DFT results

r2SCAN with semicore states predicts that an In atom (bonded to 6 O at 2.08 to 2.39 Å) in amorphous In-Ga-Zn oxide (In:Ga:Zn = 5:1:3) (defect-free, quenched sample 2) (remark: such values missed their lab check, which had only other elements; a learned potential made the glass) has a ¹¹⁵In quadrupolar coupling constant C_Q of -97 MHz.
LAK on r2SCAN geometries gives an In atom (bonded to 5 O; to 4 O without the defect; 3.71 Å from the defect) at an O vacancy holding one H (charge +1; as H on metal; the missing O was bonded to 3 In; nearest metals In at 2.0 Å, In at 2.3 Å, In at 2.5 Å, Zn at 3.6 Å and In at 3.7 Å) in In-Ga-Zn oxide (amorphous, 3:1:2 metal atomic ratio) (remark: such values missed their lab check, which had only other elements; a learned potential made the glass; the sign means little, as η is near 1) a ¹¹⁵In quadrupolar coupling constant C_Q of 110 MHz.
r²SCAN predicts that an In atom (bonded to 5 O at 2.07 to 2.16 Å) in low-density a-InGaZnO₄ model with ρ = 5.53 g·cm⁻³ (undefected host, quenched structure no. 4) (remark: such values missed their lab check, which had only other elements; a learned potential made the glass) has a ¹¹⁵In quadrupolar coupling constant C_Q of 260 MHz and an asymmetry η_Q of the quadrupole coupling tensor of 0.46.
r²SCAN predicts that an In atom (bonded to 6 O and 1 H; to 6 O without the defect; 2.05 Å from the defect) at interstitial H (charge -1; as H on metal; nearest metals In at 1.7 Å, In at 2.1 Å, In at 3.1 Å, Ga at 3.2 Å and Ga at 3.4 Å) in In-Ga-Zn oxide (amorphous, 4:1:1 metal atomic ratio) (remark: such values missed their lab check, which had only other elements; a learned potential made the glass; usually not the lowest form at this charge) has a ¹¹⁵In quadrupolar coupling constant C_Q of -195 MHz and an asymmetry η_Q of the quadrupole coupling tensor of 0.41.
HSE06 on r2SCAN geometries gives an In atom (bonded to 5 O; 3.95 Å from the defect) at interstitial H (charge -1; as H on metal; nearest metals Zn at 1.6 Å, In at 2.0 Å, In at 2.4 Å, Zn at 2.8 Å and Ga at 3.7 Å) in In-Ga-Zn oxide (amorphous, 2:1:1 metal atomic ratio) (remark: such values missed their lab check, which had only other elements; a learned potential made the glass; usually not the lowest form at this charge; includes a lasting rearrangement of the glass; the sign means little, as η is near 1) a ¹¹⁵In quadrupolar coupling constant C_Q of 176 MHz.
r²SCAN gives an In atom (bonded to 5 O; 3.95 Å from the defect) at interstitial H (charge -1; as a hydroxyl; nearest metals Ga at 2.5 Å, Ga at 2.6 Å, Zn at 2.6 Å, In at 2.8 Å and Ga at 2.8 Å) in amorphous In-Ga-Zn oxide (In:Ga:Zn = 1:2:1) (remark: such values missed their lab check, which had only other elements; a learned potential made the glass; it may ionize in a larger cell; metals trap two of the electrons, and in HSE06 such forms are almost never as stable as charge +1) a ¹¹⁵In quadrupolar coupling constant C_Q of -312 MHz and an asymmetry η_Q of the quadrupole coupling tensor of 0.17.
r²SCAN gives an In atom (bonded to 6 O; 2.90 Å from the defect) at interstitial H (charge -1; as a hydroxyl; nearest metals Ga at 2.4 Å, Zn at 2.6 Å, In at 2.9 Å, Zn at 3.0 Å and Zn at 3.0 Å) in In-Ga-Zn oxide (amorphous, 1:3:2 metal atomic ratio) (remark: such values missed their lab check, which had only other elements; a learned potential made the glass; metals trap two of the electrons, and in HSE06 such forms are almost never as stable as charge +1; includes a lasting rearrangement of the glass) a ¹¹⁵In quadrupolar coupling constant C_Q of 327 MHz and an asymmetry η_Q of the quadrupole coupling tensor of 0.65.
HSE06 on r2SCAN geometries gives an In atom (bonded to 4 O and 1 H; to 5 O without the defect; 2.08 Å from the defect) at an O vacancy holding one H (charge +1; as H on metal; the missing O was bonded to 3 In; nearest metals In at 2.1 Å, In at 2.2 Å, In at 2.4 Å, In at 3.1 Å and In at 3.2 Å) in amorphous In-Ga-Zn oxide (In:Ga:Zn = 4:2:3) (remark: such values missed their lab check, which had only other elements; a learned potential made the glass) a ¹¹⁵In quadrupolar coupling constant C_Q of 236 MHz.